DFT results

Task: estimate the r2SCAN shifted to the HSE06 gap result for NiCs$_{2}$H$_{6}$ (space group Fm-3m).
Answer: direct-transition absorption onset at α = 10 × 10⁴ cm⁻¹ 4.98 eV, 589 nm absorption coefficient due to k-conserving transitions 0.00 per μm and theoretical maximum power conversion efficiency of a 0.5 μm thick solar cell from direct absorption 0.0 %

Task: estimate the r2SCAN+rVV10 shifted to the HSE06 gap result for CoSCl (space group Pmmn).
Answer: direct-transition absorption onset at α = 10 × 10⁴ cm⁻¹ 1.31 eV and theoretical maximum power conversion efficiency of a 0.5 μm thick solar cell from direct absorption 29.0 %

Q: What does r2SCAN shifted to the HSE06 gap give for cubic double perovskite barium zinc tungstate?
A: The direct-transition absorption onset at α = 10 × 10⁴ cm⁻¹ is 4.86 eV, the 589 nm absorption coefficient due to k-conserving transitions is 0.00 per μm and the theoretical maximum power conversion efficiency of a 0.5 μm thick solar cell from direct absorption is 0.0 %.

Task: estimate the r2SCAN shifted to the HSE06 gap result for ScY$_{3}$O$_{6}$ (space group Ia-3).
Answer: direct-transition absorption onset at α = 10 × 10⁴ cm⁻¹ 6.18 eV, 589 nm absorption coefficient due to k-conserving transitions 0.00 per μm and theoretical maximum power conversion efficiency of a 0.5 μm thick solar cell from direct absorption 0.0 %

Q: What does r2SCAN+rVV10 shifted to the HSE06 gap give for AlLiRb$_{2}$Cl$_{6}$ (space group Fm-3m)?
A: The direct-transition absorption onset at α = 10 × 10⁴ cm⁻¹ is 6.85 eV, the 589 nm absorption coefficient due to k-conserving transitions is 0.00 per μm and the theoretical maximum power conversion efficiency of a 0.5 μm thick solar cell from direct absorption is 0.0 %.

Q: What does r2SCAN+U shifted to the HSE06 gap give for V2SiO4 (space group Fd-3m)?
A: The direct-transition absorption onset at α = 10 × 10⁴ cm⁻¹ is 3.70 eV, the 589 nm absorption coefficient due to k-conserving transitions is 0.00 per μm and the theoretical maximum power conversion efficiency of a 0.5 μm thick solar cell from direct absorption is 3.2 %.

Task: estimate the r2SCAN shifted to the HSE06 gap result for Tl3(SO4)F (space group P-43m).
Answer: direct-transition absorption onset at α = 10 × 10⁴ cm⁻¹ 4.45 eV, 589 nm absorption coefficient due to k-conserving transitions 0.00 per μm and theoretical maximum power conversion efficiency of a 0.5 μm thick solar cell from direct absorption 0.0 %

Q: What does r2SCAN+U shifted to the HSE06 gap give for TaTi$_{5}$O$_{12}$ (space group C2/m)?
A: The direct-transition absorption onset at α = 10 × 10⁴ cm⁻¹ is 1.60 eV and the theoretical maximum power conversion efficiency of a 0.5 μm thick solar cell from direct absorption is 16.9 %.